First-principles data

[DFT-LDA] Fe3MnNb4 (Im-3m, #229) (remark: doubtful: it includes the strain energy of another functional's geometry): energy of mixing from NbMn and NbFe in the Pm-3m structure = 2.028 meV/atom